HSE06 hybrid DFT run on Ba4 Bi2 O1 in P2_1/m, neutral Bi vacancy defect (VBi) (8-fold site), 28 atoms/cell finished: calculated largest energy gap near the Fermi level = 0.209 eV, calculated HOMO-LUMO gap = 0.188 eV, cell spin magnetic moment = 1 μB
HSE06 hybrid DFT run on F2 O2 U1, H dopant on a F site (HF) in a sheet, on 1 of 14 sublattice sites finished: calculated largest energy gap near the Fermi level = 4.580 eV, calculated HOMO-LUMO gap = 4.580 eV